thallium manganese chloride (Tl₄Mn₃Cl₁₀) [I4/mmm]
functional: r²SCAN+U+rVV10
calculated E_g^dir: 4.07 eV
calculated band gap with SOC: 3.67 eV

Mn2RuRh [P4/mmm]
functional: r²SCAN
unscreened free-electron (Drude) plasma energy: 4.46 eV
lowest principal unscreened plasma frequency: 4.23 eV
lowest plasmon frequency: 9.27 eV
plasmonic quality factor −ε_1/ε_2 at 633 nm: 0.30
absorptance averaged over the solar spectrum in the opaque limit: 37 %
luminous transmittance of a 10 nm thick film: 23 %

K3Mn2SnCl9 [P-3m1], 119Sn Mössbauer spectrum
functional: r²SCAN+rVV10
δ(Sn) relative to CaSnO₃ or SnO₂: 4.33 mm/s
Mössbauer quadrupole splitting of tin: 0.20 mm/s
electric field gradient V_zz at Sn: -2.36 ×10²¹ V/m²
asymmetry parameter of the electric field gradient at Sn: 0.00

Mg-Al compound Mg₁₅Al [P6̄m2]
functional: r²SCAN
volume-normalized absorption cross section of a small nanosphere in water (400–700 nm): 4.3 μm²/μm³
volume-normalized absorption cross section of a small nanosphere in water (700–1350 nm): 1.0 μm²/μm³